Q: What does r²SCAN shifted to the HSE06 gap give for Np2O2Te (I4/mmm, tetragonal)?
A: The refractive index for 589 nm light polarised normal to the c axis is 3.17 and the nc(589 nm) is 3.19.

Task: estimate the r²SCAN+U+rVV10 shifted to the HSE06 gap result for TlMoHBr6 (C2, monoclinic).
Answer: principal refractive index at 589 nm (8° from a) 1.20, b-axis refractive index at 589 nm 1.88 and n(589 nm) nearly ⊥ ab 2.35

Task: estimate the r²SCAN shifted to the HSE06 gap result for KSnF3 (P-1, triclinic).
Answer: n (λ = 589 nm, E at 39° to c) 1.67, principal refractive index at 589 nm (9° from a) 1.72 and index of refraction at 589 nm along a principal axis tilted 46° from b 1.73

Task: estimate the r²SCAN shifted to the HSE06 gap result for Rb3Rh2O4 (Cmcm, orthorhombic).
Answer: refractive index for 589 nm light polarised parallel to the a-axis 2.08, b-axis refractive index at 589 nm 2.63 and nc(589 nm) 1.54

Q: What does r²SCAN+U shifted to the HSE06 gap give for TlCoFeF6 (P-1, triclinic)?
A: The index of refraction at 589 nm along a principal axis tilted 52° from b is 1.65, the principal refractive index at 589 nm (12° from a) is 1.67 and the n (λ = 589 nm, E at 49° to c) is 1.67.

Q: What does r²SCAN+rVV10 shifted to the HSE06 gap give for Rb2ScNpTe4 (P2/m, monoclinic)?
A: The refractive index n for 589 nm light polarised normal to (001) is 2.64, the b-axis refractive index at 589 nm is 3.51 and the refractive index for 589 nm light polarised parallel to the a-axis is 3.42.

Q: What does r²SCAN+rVV10 shifted to the HSE06 gap give for Cs2PbI2Br2 (I4/mmm, tetragonal)?
A: The refractive index for 589 nm light polarised normal to the c axis is 2.11 and the nc(589 nm) is 2.10.

Task: estimate the r²SCAN+rVV10 shifted to the HSE06 gap result for Rb2PtI4Br2 (I4/mmm).
Answer: refractive index for 589 nm light polarised normal to the c axis 3.09 and nc(589 nm) 2.56

Q: What does r²SCAN shifted to the HSE06 gap give for tetragonal ADA (NH6AsO4)?
A: The refractive index for 589 nm light polarised normal to the c axis is 1.60 and the nc(589 nm) is 1.58.
Experiment gives it a refractive index of 1.5721 (tetragonal, at 656 nm, in the basal plane) and a refractive index of 1.5217 (tetragonal, at 589 nm, along c).

Q: What does r²SCAN+U shifted to the HSE06 gap give for TiVO4 (C2)?
A: The n(589 nm) for E ⊥ bc is 2.34, the nc(589 nm) is 2.66 and the b-axis refractive index at 589 nm is 2.80.

Q: What does r²SCAN shifted to the HSE06 gap+SOC give for C12H19BiCl2N2 (P-1, triclinic)?
A: The principal refractive index at 589 nm (3° from a) is 1.77, the index of refraction at 589 nm along a principal axis tilted 38° from b is 1.83 and the n (λ = 589 nm, E at 22° to c) is 1.89.

Q: What does r²SCAN+U shifted to the HSE06 gap give for Cs2WOF5 (I4mm, tetragonal)?
A: The refractive index for 589 nm light polarised normal to the c axis is 1.55 and the nc(589 nm) is 1.67.

Q: What does r²SCAN+rVV10 shifted to the HSE06 gap give for Tl2CeBr6 (R-3, rhombohedral)?
A: The refractive index for 589 nm light polarised normal to the c axis is 2.31 and the nc(589 nm) is 2.22.

Q: What does r²SCAN shifted to the HSE06 gap give for RbRhTeO6 (P312, trigonal)?
A: The refractive index for 589 nm light polarised normal to the c axis is 1.98 and the nc(589 nm) is 2.09.

Q: What does r²SCAN+rVV10 shifted to the HSE06 gap give for TlTcBr6 (C2/m, monoclinic)?
A: The principal refractive index at 589 nm (52° from a) is 0.76, the b-axis refractive index at 589 nm is 2.34 and the n (λ = 589 nm, E at 33° to c) is 3.21.

Task: estimate the r²SCAN shifted to the HSE06 gap result for Li7US6 (R3).
Answer: refractive index for 589 nm light polarised normal to the c axis 2.21 and nc(589 nm) 2.26